DFT results

rev-vdW-DF2 on r²SCAN+rVV10 geometries gives the reaction Si-CH3 + H2O → Si-OH + CH4 of one molecule with one Si-CH3 bond in organosilicate glass (SiCOH) with one methyl group to three Si (modelled as Si30C10O55H30) (lowest found in a search over such bonds) (remark: the same calculation in r2SCAN+rVV10 missed its lab check on reaction energies; the glass is a bond-switching model) an energy change on reaction (starting from the free gas and the empty glass, by-product lost to the gas phase, negative if energetically favoured) of -1.35 eV. HISS gives nitrogen incorporated in place of oxygen in an amorphous In-Ga-O network (In-to-Ga ratio of 2 to 1) (at an O site originally bonded to Ga at 1.90 Å, In at 2.03 Å, In at 2.18 Å) (remark: a learned potential made the glass; not checked against measurements, and a related check on crystals missed; one site in one model) an O-vacancy filling reaction energy vs. ½N2 (q_empty = 0, q_filled = -1, E_F at CBM, favorable below zero) of 0.98 eV and an O-vacancy filling reaction energy vs. ½N2 (q_empty = +2, q_filled = -1, E_F at CBM, favorable below zero) of 0.76 eV. DD-PBE0 predicts that interstitial H in amorphous InGaZnO4 of low density (5.53 g/cm³) (remark: a learned potential made the glass; not checked against measurements; only 11 of 32 sites gave a value; in r2SCAN it would probably ionise first at some sites; a larger cell would probably lower r2SCAN's barrier at some sites) has an inter-site standard deviation of the lowest single-step barrier, metal-bound H to hydroxyl, charge -1 of 0.34 eV. HSE06-D3//r²SCAN+rVV10 gives SiHMe3 adsorbed on bare monoclinic HfO2(-111) (coverage 0.76 per nm², intact) (remark: not checked against measurements) an adsorbate binding energy E_b (more negative = stronger binding) of -1.05 eV. r²SCAN+rVV10 gives adsorbed C2H4 on bare Ir(111) (coverage 0.98 per nm², intact) (remark: this method missed its lab check) an adsorbate binding energy E_b (more negative = stronger binding) of -1.45 eV. r²SCAN+rVV10 predicts that a full inhibitor layer of CF3COOH (bound by CF3COOH → C2O2F3* + ½ H2) on bare (0001) face of ruthenium (1.57 nm² cell, 6.3 molecules per nm²) has a ⟨d(O–Ru)⟩ for bonds to the surface of 2.09 angstrom, a mean q_B of the largest adsorbed fragment of each molecule of -0.59 e and a change in cell dipole moment relative to the uninhibited surface, positive with the positive end outward of -0.93 e Å. r²SCAN predicts that GaAs [F-43m] (under a constant hydrostatic pressure of 8 GPa, in tension along [100], other stresses relaxed, stress and strain counted from the hydrostatic state) has a ΔV/V_0 at 1% tensile strain of 0.3 %, a ΔV/V_0 at 2.5% tensile strain of 0.7 %, a ΔV/V_0 at 5% tensile strain of 1.5 %, a ΔV/V_0 at 7.5% tensile strain of 2.4 %, a ΔV/V_0 at 10% tensile strain of 3.4 % and a ΔV/V_0 at 12.5% tensile strain of 4.4 %. rev-vdW-DF2//r²SCAN+rVV10 predicts that MoCl5 adsorbed on a full inhibitor layer of ethanol (bound by EtOH → C2H5O* + ½ H2; 5.9 per nm²), less one molecule per cell, on bare Mo(110) (1.54 nm² cell) (remark: not checked against measurements; the inhibitors move aside, over an unknown barrier; the reference layer relaxed to a lower form) has an energy change on adsorption of the intact molecule (negative if bound) of -4.86 eV.